Simulation summary

Crystal & Symmetry & Case & Functional & Remark & Result \\
\hline
TiRhAs & F-43m & - & DFT-HSE06 & - & calculated VBM–CBM gap 1.70 eV \\
AlIn3Sc4N8 & Pm, monoclinic & Al_In× (site 2 of 3), 32-atom cell, μi = μi(pure element) & DFT-PBEsol & - & energy of formation -2.33 eV \\
RhFeBaP2 & I-4m2, tetragonal & Fe_Rh×, 25-atom host supercell & DFT-r2SCAN & - & density of states N(E) averaged over approximately EF ± 0.4 eV 0.404 states/eV per atom \\
SnAuMg2 & P4/mmm, tetragonal & (110)-oriented surface, 9.2 Å thin film & DFT-r2SCAN & - & E_vac − EF 3.73 eV \\
HgCd4Te5 & Cm, monoclinic & - & DFT-r2SCAN & - & cell parameter a 15.38 Å; unit-cell edge length b 4.643 Å; cell parameter along the c axis 11.36 Å \\
TiVCoAl & F-43m & (110) surface, 8.4 Å film & DFT-r2SCAN & doubtful & γ_surf 2.38 J m⁻² \\
Al2TiTa & P4/mmm, tetragonal & - & DFT-HSE06 & - & density of states N(E) averaged over approximately EF ± 0.4 eV 0.460 states/eV per atom \\
AuLaS2 & C2/m, monoclinic & - & DFT-HSE06 & - & calculated VBM–CBM gap 2.53 eV \\